Computed values

- Ni2RhTe6 [P-31m, trigonal]: r2SCAN+rVV10 layer thickness between outermost nuclei 2.81 Å, layer strain when freed -3.7 %, layer spacing in the crystal 5.30 Å, shortest contact between layers 3.46 Å